Simulation summary

[r2SCAN+rVV10] C10H10CuN2O4 in P-1: Curie Weiss temperature = -96 K
[DFT-HSE06] C16H20Cl2CuN4O10 in P-1: calculated least direct gap = 4.00 eV
[DFT-r2SCAN] LaTiIr2Zn in I-4m2: plasma frequency = 3.22 eV, rms Fermi velocity = 4.09 ×10⁵ m/s, resistivity times mean free path = 20.3 ×10⁻¹⁶ Ω m², lowest plasma frequency = 3.12 eV, highest plasma frequency = 3.26 eV, resistivity times mean free path along best axis = 19.8 ×10⁻¹⁶ Ω m²
[DFT-HSE06] Na8TiAs4 in Fd-3m: calculated band gap = 1.77 eV